[r2SCAN meta-GGA] diffusion of the interstitial H along the Σ3 (111)[1-10] symmetric tilt grain boundary in rock-salt TiN (remark: not checked against measurements): energy change on moving the defect from bulk TiN to the boundary (negative if energetically favourable) = -1.41 eV